Calculated properties

| Compound | Space group | Method | Result |
|---|---|---|---|
| TiNbRhIr | I-4m2 | DFT (r2SCAN) | interband ε2 (0.5 eV) 68; interband ε2 (0.75 eV) 34; interband ε2 (1 eV) 19; interband ε2 (1.25 eV) 19; interband ε2 (1.5 eV) 20; interband ε2 (2 eV) 29 |
| PdCu4Au intermetallic | P2_1/m, No. 11 | DFT (r2SCAN) | mean interband ε2 from 800 to 2500 nm 29 |